DFT results

Hf₅ZrC₂N₄ in Cmmm, no. 65 by PBE → mixing energy relative to Zr₃CN₂ and Hf₃CN₂ in the I4/mmm structure 5.918 meV atom⁻¹